[GFN1-xTB (tight binding)] C3HfN3Ti5 (Pm, #6), +1.5% shear strain between [001] and [010]: energy relative to the unstrained cell = 0.803 meV/atom, shear stress = 1.742 GPa
[PET-OMAD-S (machine-learned potential)] Bi2GeTe4, two-dimensional structure, -1% uniaxial strain along a shortest lattice vector: energy relative to the unstrained cell = 0.402 meV/atom, uniaxial stress, positive in tension = -0.598 N/m
[PBE] AlSe2TaTe2, two-dimensional structure, +3% uniaxial strain along a shortest lattice vector, other dimensions held (remark: doubtful): energy relative to the unstrained cell = 6.390 meV/atom
[PET-OMAD-S (machine-learned potential)] HfO6Sr2Ti (P4/mmm, #123), +4.5% biaxial strain in the (110) plane, other dimensions held: energy relative to the unstrained cell = 59.16 meV/atom, mean in-plane stress, positive in tension = 14.72 GPa